First-principles data

crystal; case; method; remark; result
SiO2(101) (α-cristobalite, 4.9 single silanols/nm²); reaction O-H* + WCl6 → O-WCl5* + HCl (first ligand exchange), 1.63 nm² cell; transition-state theory on HSE06-D3(BJ)//r2SCAN+rVV10 with a ωB97M-V cluster correction; "r2SCAN+rVV10 missed its lab check on barriers; a lower path may exist; this method's largest rise lies between other states"; "log_10 k(300 °C) for barrier crossing by the adsorbed reactant (k in s⁻¹) 6.3; log_10 k(400 °C) for barrier crossing by the adsorbed reactant (k in s⁻¹) 7.1"
β-Si3N4(0001) with 6.0 NH2 and 6.0 NH per nm²; "reaction Si-N-H* + Ti(NMe2)4 → Si-N-Ti(NMe2)3* + HNMe2 (next cycle's ligand exchange; following N-H* + SiCl4 → N-SiCl3* + HCl and then N-SiCl3* + NH3 → N-SiCl2(NH2)* + HCl and then N-SiCl2(NH2)* + NH3 → N-SiCl(NH2)2* + HCl and then N-SiCl(NH2)2* + NH3 → N-Si(NH2)3* + HCl; the grafted Si is bonded to one NH of the surface), 1.50 nm² cell"; transition-state theory on HSE06-D3(BJ)//r2SCAN+rVV10 with a ωB97M-V cluster correction; r2SCAN+rVV10 missed its lab check on barriers; "log_10 k(100 °C) for barrier crossing by the adsorbed reactant (k in s⁻¹) 2.5; log_10 k(200 °C) for barrier crossing by the adsorbed reactant (k in s⁻¹) 4.5; log_10 k(300 °C) for barrier crossing by the adsorbed reactant (k in s⁻¹) 5.8; log_10 k(400 °C) for barrier crossing by the adsorbed reactant (k in s⁻¹) 6.7"